First-principles data

According to GGA-PBEsol, P2 Rb1 Tl1 Zn2 (P-3m1) has a bulk modulus B of 44 GPa.